Compound; Space group; System; Theory; Remark; Result
free-standing (001) slab of tetragonal (P42/nmc) Hf0.5Zr0.5O2 with 8 cation layers; -; indexing cell: 3.6 × 3.6 × 5.2 Å, cation order: alternating Hf/Zr planes, adsorbates: none; r2SCAN+rVV10; not checked against measurements; "in-plane surface stress τ in the direction of the 5.06 Å cell vector (positive in tension) 2.10 N/m; diagonal component of the surface stress tensor perpendicular to the 5.06 Å lattice vector (tension taken as positive) 2.20 N/m; abs. shear surface stress (along the 5.06 Å cell axis) 6.02 N/m"
OH-terminated α-cristobalite SiO2(101) bearing 4.9 single Si–OH groups per square nanometer; -; "O atom (in C4H10AlO4; bonded to C and O) of the adsorbed product of the step O-AlMe(OiPr)* + O3 → O-AlMe(OCMe2-OOOH)* (earlier: AlMe2(OiPr) monomer binds at O-H and loses Me as CH4), adsorbed at an areal density of 0.61/nm²"; PBEsol ΔSCF on r2SCAN+rVV10 geometries; "not checked against measurements; the product may have lower forms"; O 1s binding energy shift relative to O bonded to O in gas-phase O3 -3.07 eV
wurtzite-type Al0.67Sc0.33N(0001) capacitor with Ti-terminated TiN(111) electrodes at zero bias; -; 8 cation planes thick, ordered alloy with zigzag chains of the rarer cation, at +2% biaxial strain, rock-salt TiN strained to fit the film, abrupt single-domain model; LDA on r2SCAN+rVV10 geometries; "the same calculation in HSE06 missed its lab check; a band edge may be pinned at the Fermi level"; "electron barrier Φ_e at the interface with negative bound polarization charge 0.28 eV; electron barrier Φ_e at the interface with positive bound polarization charge 1.18 eV; φ_Bp at the interface where P points from the electrode into the film 2.24 eV; φ_Bp at the interface where P points from the film into the electrode 1.34 eV"
Si-I; -; substitutional Al atom (Al(Si)), most stable configuration of each charge state; HSE06; -; "change in defect formation energy at -1.5% volumetric strain under hydrostatic deformation, charge state -1, Fermi level at the VBM 50 meV; change in defect formation energy at +1.5% volumetric strain under hydrostatic deformation, charge state -1, Fermi level at the VBM -50 meV; strain-induced shift in formation energy under -2% in-plane biaxial strain on (001), q = -1, E_F = E_VBM -17 meV; strain-induced shift in formation energy under +2% in-plane biaxial strain on (001), q = -1, E_F = E_VBM -257 meV; change in defect formation energy at -1% strain under uniaxial stress along [110], charge state -1, Fermi level at the VBM -55 meV; change in defect formation energy at +1% strain under uniaxial stress along [110], charge state -1, Fermi level at the VBM -60 meV"
amorphous InGaZnO4 bearing 6.9 OH groups per square nanometer; -; "surface O atom (bonded to Ga and In, and to Zr of the adsorbate; 0.4 Å below the adsorbate-free surface's top heavy atom) beside reacted Zr(NMe2)4 (turned into C8H25N4Zr (with H from the slab, on Ga and O)), adsorbed at an areal density of 0.86/nm²"; r2SCAN on r2SCAN+rVV10 geometries; "one small patch, and a learned potential made the glass; the surface is metastable, as it has a lower form; other products may be lower"; "ground-state QTAIM charge of O -1.29 e; O Bader charge (core-hole state, incl. hole charge) -0.80 e"
InH(OH)⁺ + H + 2e⁻ channel in electron ionization of gaseous InH2(OH); -; -; CCSD(T)//ωB97X-D3(BJ); not checked against measurements; thermodynamic energy threshold E_thr at 0 K 10.06 eV
β-Si3N4; -; O–vacancy complex (O(i)–V(Si)), charge -3, Cs symmetry, atom: the defect's O, with 1 N as neighbours; RPBE at r2SCAN's lattice; the defect has a further local mode, which wasn't calculated; Einstein wavenumber ν̃_E in the stiffest direction with the remaining atoms held fixed 764 cm⁻¹
one W atom on free-standing pristine graphene, at 2% biaxial tension; -; -; HSE06+rVV10 on r2SCAN+rVV10 geometries; the same calculation in r2SCAN+rVV10 missed its lab check; "binding energy at the global-minimum site with respect to the free atom, positive if bound 0.67 eV; energy of the transition state for crossing the sheet, with the free atom as zero 4.56 eV"
the gas-phase ion-pair formation e⁻ + GaF2Cl → GaF2⁺ + Cl⁻ + e⁻; -; -; B2GP-PLYP-D3(BJ)//ωB97X-D3(BJ); not checked against measurements; thermodynamic energy threshold E_thr at 0 K 9.82 eV
La3HfBi5; P63/mcm; r2SCAN structure; HSE06 + Boltzmann transport with a constant mean free path; "the same calculation in r2SCAN missed its lab check; without dispersion, so weakly bound layers or chains may lie too far apart; so anisotropic that a polycrystal's value can lie far from the mean"; "ordinary R_H (B ∥ a, B → 0, 295 K) 13.9 ×10⁻¹⁰ m³/C; weak-field ordinary Hall constant at 295 K for a c-axis field (positive if hole-like) -6.47 ×10⁻¹⁰ m³/C; 295 K ordinary Hall coeff. (low field, avg. over directions, − for electrons, + for holes) 7.14 ×10⁻¹⁰ m³/C"
bare Ru(0001); -; "reaction [C5H6O2]H* + Hf(NEtMe)4 → [C5H6O2]Hf(NEtMe)3* + HNEtMe (Hf(NEtMe)4 = tetrakis(ethylmethylamido)hafnium) at a full inhibitor layer of acetylacetone (enol) (bound by Hacac → C5H7O2* + ½ H2; 2.5 per nm²), less one molecule per cell,, 1.57 nm² cell"; rev-vdW-DF2//r2SCAN+rVV10; not checked against measurements; "E_TS − E(separated reactants) -0.85 eV; activation energy from the adsorbed state 0.26 eV; E(adsorbed products) − E(separated reactants) -1.62 eV; net reaction energy with reactants and products at infinite separation -1.47 eV"
C; Fd-3m; in tension along [210], other stresses relaxed; r2SCAN; -; "lateral strain in the [001] direction at 1% elongation -0.1 %; lateral strain in the [001] direction at 2.5% elongation -0.2 %; lateral strain in the [001] direction at 5% elongation -0.4 %; lateral strain in the [001] direction at 7.5% elongation -0.6 %; lateral strain in the [001] direction at 10% elongation -0.8 %; lateral strain in the [001] direction at 12.5% elongation -0.9 %"
AbBcA BaCcB structure of bilayer α-In2Se3 with octahedral sides in and tetrahedral sides out; -; out-of-plane pressure of 8 GPa, stacking labeled bottom to top, anions in uppercase; r2SCAN+rVV10; "not checked against measurements; a layer's own planes slip at some shifts, so it may keep its form only by symmetry; the stacking is a saddle in r2SCAN+rVV10 once the layers' own planes may shear"; "VBM relative to the vacuum level above (at 0.42 of the way from Γ to K) -4.708 eV; share of the VBM partial charge density in layer 1 from the bottom 51 %; share of the VBM partial charge density in layer 2 from the bottom 49 %; conduction band minimum at Γ relative to the top vacuum level -4.206 eV; CBM weight on layer 1 from the bottom 47 %; CBM weight on layer 2 from the bottom 53 %"
the gas-phase oxidative addition CoCl2 + NH3 → CoH(NH2)Cl2; -; -; r2SCAN-D4 on a saddle from the learned potential OrbMol-v2; "not checked against measurements; DFT didn't confirm this saddle"; E_elec(TS) − E_elec(separated reactants) on the doublet surface 142.2 kJ/mol
isolated Si⁰–Cr⁰ atom pair; -; state: lowest found, energy reference: free atoms; scalar-relativistic CCSD(T); not checked against measurements; "potential energy of interaction with the atoms 0.45 Å apart 956.8 eV; potential energy of interaction with the atoms 0.5 Å apart 710.6 eV; potential energy of interaction with the atoms 0.6 Å apart 420.6 eV; potential energy of interaction with the atoms 0.8 Å apart 170.2 eV; potential energy of interaction with the atoms 0.9 Å apart 104.1 eV; potential energy of interaction with the atoms 1 Å apart 63.81 eV"
electron-impact fragmentation of SiCl(OH) gas into the positive ion SiCl⁺ and the negative ion OH⁻; -; -; CCSD(T)//ωB97X-D3(BJ); not checked against measurements; thermodynamic energy threshold E_thr at 0 K 10.83 eV
CH3NH2* → CH3NH* + H* on the Sc/Si-terminated ScSi(010) surface (lattice constants c < a < b); -; -; harmonic transition-state theory on r2SCAN+rVV10//rev-vdW-DF2; the same calculation in rev-vdW-DF2 missed its lab check on barriers; "log10 of the site-normalized backward rate constant in s⁻¹ at unit coverages, 300 °C -1.5; log10 γ at 300 °C, γ = reaction probability per gas-surface collision -1.1"
Ga2O3 (amorphous); -; "Ga atom (neighbours O at 1.89, 1.92 and 1.97 Å; H at 1.55 Å; nearest metal Ga at 3.12 Å; 1.55 Å from the defect) at interstitial H (charge -1; as H on metal; nearest metals Ga at 1.6 Å, Ga at 2.4 Å, Ga at 2.6 Å, Ga at 2.9 Å and Ga at 2.9 Å)"; r2SCAN ΔSCF; "not checked against measurements; a learned potential made the glass; the structure isn't a minimum in HSE06; usually not the lowest form at this charge; without the cell's charged background, about 0.2 eV higher per unit of positive charge"; Ga 2p XPS binding energy shift vs. the mean over Ga atoms in the defect-free film -0.30 eV
SiC; F-43m; 30° Shockley partial, Burgers vector 1/6⟨112⟩, line along ⟨110⟩, glide plane (111), core structure: glide set, with its core atoms paired along the line, dipole array with cores 15 Å apart; HSE06 on r2SCAN geometries; this method missed its lab check; "highest occupied level relative to the bulk VBM, over both cores (bulk band gap 2.23 eV) 0.53 eV; lowest unoccupied state above the bulk valence band maximum, over both dislocation cores, for a bulk band gap of 2.23 eV 2.36 eV"
surface reaction NH3(ads) → NH2(ads) + H(ads) on Cp-covered Mo(110) (1.7 Cp nm⁻²); -; slab area 1.75 × 10⁻¹⁴ cm² per cell; rev-vdW-DF2; not checked against measurements; reaction energy with each species adsorbed separately -0.92 eV
reaction TiCl3I(g) + e⁻ → TiCl3⁺(g) + I⁻(g) + e⁻; -; -; PBE0-D3(BJ)//ωB97X-D3(BJ); not checked against measurements; thermodynamic energy threshold E_thr at 0 K 8.38 eV
the gas-phase reaction AlMe2(NiPr2) → AlMe2(NHiPr) + propene; -; -; PBE0-D3(BJ); not checked against measurements; "ΔH‡ (298 K), one step 267.8 kJ/mol; S_TS − S_reactants at 298 K and 1 bar, single step -1 J/(mol K)"
gas-phase dissociative ionization e⁻ + AlH2(NEt2) → AlH2⁺ + NEt2 + 2 e⁻; -; -; r2SCAN-D4//ωB97X-D3(BJ); not checked against measurements; thermodynamic energy threshold E_thr at 0 K 10.99 eV
gaseous Sb(CF3)3; -; name: tris(trifluoromethyl)antimony; ωB97X-D3(BJ); -; "centre-to-ligand Sb–C distance 2.199 angstrom; C-Sb-C bond angle 93 degrees"
amorphous In-Ga oxide (In:Ga = 1:5); -; "O atom (bonded to 3 Ga; 3.94 Å from the defect) at interstitial H (charge +1; as a hydroxyl; nearest metals Ga at 2.4 Å, Ga at 2.5 Å, In at 2.5 Å, Ga at 2.8 Å and Ga at 2.9 Å)"; r2SCAN; "not checked against measurements; a learned potential made the glass; without the cell's charged background, about 0.2 eV higher per unit of positive charge; with the core hole its sign may differ"; "O 1s BE shift (initial state only) vs. mean O BE of the defect-free film 0.78 eV; initial-state contribution to the O 1s binding energy shift, referenced to the same atom with no defect present 0.03 eV"
amorphous In2O3; -; "O atom (bonded to 3 In; 2.04 Å from the defect) at interstitial H (charge -1; as a hydroxyl; nearest metals In at 2.7 Å, In at 2.7 Å, In at 2.8 Å, In at 3.0 Å and In at 3.1 Å)"; r2SCAN; "not checked against measurements; a learned potential made the glass; it may ionize in a larger cell; metals trap two of the electrons, and in HSE06 such forms are almost never as stable as charge +1; without the cell's charged background, about 0.2 eV higher per unit of positive charge; with the core hole its sign may differ"; "O 1s BE shift (initial state only) vs. mean O BE of the defect-free film -0.44 eV; initial-state contribution to the O 1s binding energy shift, referenced to the same atom with no defect present 0.11 eV"
isolated Al⁰–Ti⁰ atom pair; -; state: lowest found, energy reference: free atoms; scalar-relativistic MP2; not checked against measurements; "potential energy of interaction with the atoms 0.15 Å apart 10032.2 eV; potential energy of interaction with the atoms 0.2 Å apart 5736.9 eV; potential energy of interaction with the atoms 0.25 Å apart 3616.3 eV; potential energy of interaction with the atoms 0.3 Å apart 2471.0 eV; potential energy of interaction with the atoms 0.35 Å apart 1730.0 eV; potential energy of interaction with the atoms 0.4 Å apart 1209.6 eV"
initially bare Al(100), after adsorbing 12.6 O per nm²; -; reaction 1/2 O2(g) → O(surface), 1.27 nm² cell; rev-vdW-DF2//r2SCAN+rVV10; "r2SCAN+rVV10 missed its lab check; a rebuilt layer, which a real surface needn't reach"; "average reaction energy from zero to this coverage -4.91 eV; average reaction energy from 9.4 per nm² to this coverage -5.18 eV"
tetragonal (P42/nmc) phase of Hf0.5Zr0.5O2 with cation-site Y on 3.12% of cation sites and anion-site H on 1.56% of anion sites; -; zero external stress, random alloy modelled by one Zr16Hf15YO63H SQS; r2SCAN; "the same calculation in r2SCAN+rVV10 missed its lab check; functionals disagree widely"; "average low-frequency dielectric constant at constant strain 81.4; minimum principal value of the static relative permittivity tensor at fixed strain 18.0; middle principal static relative permittivity at fixed strain 108.8; highest principal static k value at fixed strain 117.3"
Mg/Ge co-substituted wurtzite AlN with cation-site fractions of 12.5% Mg and 12.5% Ge; -; zero external stress, random alloy modelled by one Al36Mg6Ge6N48 SQS; HSE06; the same calculation in r2SCAN+rVV10 missed its lab check; "high-frequency dielectric constant perpendicular to the c axis 4.28; optical dielectric constant along the c-axis 4.45"
baddeleyite (ZrO2); -; Zr-site Os (Os(Zr)), spin-polarized, total moment 1 μB at charge state +3 and 2 μB at charge state +2; DD-r2SCAN; such values missed their lab check; "E_em^vert (e⁻ capture, initial q = +3) 4.21 eV; Franck-Condon photoionization energy for electron release from charge +2 5.97 eV"
ZrO2 (Pca2₁) doped with Ce at 12.5% of the cation sublattice; -; zero external stress, random alloy modelled by one Zr28Ce4O64 SQS; HSE06 on r2SCAN+rVV10 geometries; not checked against measurements; calculated E_gap (counting any defect levels) 3.87 eV